Simulation summary

| crystal | system | functional | remark | result |
|---|---|---|---|---|
| C₂H₄ on Rh(100) | - | r²SCAN+rVV10//rev-vdW-DF2 | the same calculation in rev-vdW-DF2 missed its lab check | adsorption energy, with more negative values meaning stronger binding -1.67 eV; formation energy ΔEf with respect to gaseous CH₄ and H₂ 0.95 eV |
| W(NtBu)2(NMe2)2 adsorbed on hydroxylated bixbyite In2O3(111), with 3.4 bridging OH per nm² | molecular adsorption, coverage 0.56 nm⁻² | rev-vdW-DF2//r²SCAN+rVV10 | not checked against measurements; a bond of the surface opens | Ead (negative values indicate attraction to the surface) -1.22 eV |
| adsorbed O₃ on clean RuO₂(110) | molecular adsorption, coverage 0.85 nm⁻² | rev-vdW-DF2 | the same calculation in r2SCAN+rVV10 missed its lab check; at best metastable, as a reacted form is lower in r2SCAN+rVV10 | Ead (negative values indicate attraction to the surface) -2.94 eV |
| H₂O adsorbed on the (0001) surface of ruthenium precovered with 0.6 p-cymene per nm² | 1.59 nm² cell, cymene: p-cymene | r²SCAN+rVV10//rev-vdW-DF2 | the same calculation in rev-vdW-DF2 missed its lab check on clean surfaces | adsorption energy, with more negative values meaning stronger binding -0.67 eV |
| SiH2I2 adsorbed on Sc/Si-terminated ScSi(010) (axes c < a < b) | - | rev-vdW-DF2 | this method missed its lab check; an adsorbate has partly split; some starts fell apart, so it may be short-lived | adsorption energy, with more negative values meaning stronger binding -3.23 eV; energy of formation from HI(g), SiH₄(g) and H₂(g) -4.57 eV |
| ZnEt2 adsorbed on bare β-Si3N4(10-10) | molecular adsorption, coverage 0.76 nm⁻² | rev-vdW-DF2//r²SCAN+rVV10 | not checked against measurements; at best metastable, as a reacted form is lower in r2SCAN+rVV10 | Ead (negative values indicate attraction to the surface) -1.43 eV |
| N₂O adsorbed on C₆H₆-precovered Mo(110) with 1.7 C₆H₆ per nm² | slab cell with a surface area of 1.75 nm² | optB88-vdW//rev-vdW-DF2 | the same calculation in rev-vdW-DF2 missed its lab check on clean surfaces; an adsorbed state may be short-lived; it may split as it lands | adsorption energy, with more negative values meaning stronger binding -3.04 eV |
| Zr(CH3O)(MeCp)2(CH3) adsorbed on Al-terminated D023-ZrAl3(110) | - | optB88-vdW//rev-vdW-DF2 | the same calculation in rev-vdW-DF2 missed its lab check | adsorption energy, with more negative values meaning stronger binding -1.47 eV; ΔEf [Zr(s), CH₄(g), H₂O(g), H₂(g) reference] 9.45 eV |
| MoO₂Br on the Mo/Si-terminated (110) surface of tetragonal MoSi₂ | - | rev-vdW-DF2 | this method missed its lab check | adsorption energy, with more negative values meaning stronger binding -4.64 eV; ΔEf [Mo(s), HBr(g), H₂O(g), H₂(g) reference] -2.93 eV |
| AlH2(Me-amd) adsorbed on Co(0001) | Me-amd: N,N'-dimethylacetamidinate | optB88-vdW//rev-vdW-DF2 | the same calculation in rev-vdW-DF2 missed its lab check | adsorption energy, with more negative values meaning stronger binding -2.27 eV; ΔEf [Al(s), CH₄(g), NH₃(g), H₂(g) reference] 1.56 eV |
| PH₃ at the mono-H-terminated Ge(110) surface, one H per topmost Ge | molecular adsorption, coverage 0.74 nm⁻² | RPBE-D3//r²SCAN+rVV10 | not checked against measurements | Ead (negative values indicate attraction to the surface) -0.16 eV |
| F adatom on Al/Ru-terminated RuAl(110) | - | RPBE//rev-vdW-DF2 | the same calculation in rev-vdW-DF2 missed its lab check | adsorption energy, with more negative values meaning stronger binding -4.18 eV; formation energy ΔEf with respect to gaseous HF and H₂ -0.50 eV |
| HfCp(NMe2)3 adsorbed on bare hexagonal La2O3(0001) | coverage 0.83 per nm², intact | rev-vdW-DF2//r²SCAN+rVV10 | not checked against measurements | Ead (negative values indicate attraction to the surface) -1.71 eV |
| AlI₃ adsorbed on (110)-oriented, Al/Ni-terminated NiAl after prior adsorption of 8.5 CO per nm² | slab cell with a surface area of 0.94 nm² | optB88-vdW//rev-vdW-DF2 | the same calculation in rev-vdW-DF2 missed its lab check on clean surfaces | adsorption energy, with more negative values meaning stronger binding -0.74 eV |
| IrH(CO)₄ adsorbed on O-precovered Ir(111) with 7.8 O atoms per nm² | slab cell with a surface area of 1.03 nm² | rev-vdW-DF2 | this method missed its lab check on clean surfaces; the layer rearranges into a higher form than its reference, and a lower one may exist; an adsorbed state may be short-lived | adsorption energy, with more negative values meaning stronger binding -1.10 eV |
| CoH(PF₃)₄ adsorbed on the Co/Si-terminated CoSi₂(110) surface | - | optB88-vdW//rev-vdW-DF2 | the same calculation in rev-vdW-DF2 missed its lab check | adsorption energy, with more negative values meaning stronger binding -0.75 eV; ΔEf [Co(s), HF(g), PH₃(g), H₂(g) reference] -8.95 eV |